Formula & Symmetry & Case & Functional & Conduction band minimum below the vacuum level [eV] \\
\hline
Ga$_2$GeTe(001) & I$\bar{4}$2d & terminated by a half layer of Ga over GeTe, from the bulk band edges & r2SCAN+rVV10 & 3.85 \\
Sb$_2$S$_6$O$_{21}$(011) & P$\bar{1}$ & terminated by 2 O over O, from the bulk band edges & HSE06 & 3.52 \\
beta-Ba$_3$Y(BO$_3$)$_3$(11$\bar{2}$0) & - & terminated by BaO over Ba, from the bulk band edges & HSE06 & -1.41 \\
orthorhombic AgMnSnS₄ (silver manganese tin sulfide) & Imma & (110) surface plane, terminated by a half layer of Ag, with S beneath, from the bulk band edges & r2SCAN & 5.58 \\
Mg$_2$Cd$_3$Se$_5$(001) & I$\bar{4}$m2 & terminated by a half layer of Cd over Se, Mg, Se, Cd, Se and Mg, from the bulk band edges & HSE06 & 3.98 \\
Cs2Al2As2O7 & Imm2 & (010) surface, ending in half a plane of Cs2O over AlO, from the bulk band edges & r2SCAN & 0.80 \\
La$_4$O$_4$Se$_3$(010) & Amm2 & terminated by Se (out of La$_4$O$_4$Se$_3$) over La$_4$O$_4$Se (out of La$_4$O$_4$Se$_3$) and La$_4$O$_4$Se$_3$, from the bulk band edges & r2SCAN & 3.23 \\
CoCrO4 & Cmcm & (112) surface, ending in O over O, from the bulk band edges & HSE06 & 5.53 \\